According to r2SCAN, Sr6PtAg2N (P21/c) has a 5d-projected electron count per Pt site in the occupied bands of 9.6, a centroid of the occupied Pt 5d PDOS (EF = 0) of -2.72 eV, a 4d-projected electron count per Ag site in the occupied bands of 9.9, a centroid of the occupied Ag 4d PDOS (EF = 0) of -4.79 eV, a 2p-projected electron count per N site in the occupied bands of 4.9 and a centroid of the occupied N 2p PDOS (EF = 0) of -1.79 eV.
At the r2SCAN level, SrYZn10 (Pmmm) shows an interband imaginary permittivity ε″ at 0.5 eV of 71, an interband imaginary permittivity ε″ at 0.75 eV of 29, an interband imaginary permittivity ε″ at 1 eV of 18, an interband imaginary permittivity ε″ at 1.25 eV of 16, an interband imaginary permittivity ε″ at 1.5 eV of 21 and an interband imaginary permittivity ε″ at 2 eV of 25.